Cs4CdNi3F12 (R-3m)
functional: r²SCAN+U
m_e* in the ab plane: 8.0 m₀
m_e*[001]: 23 m₀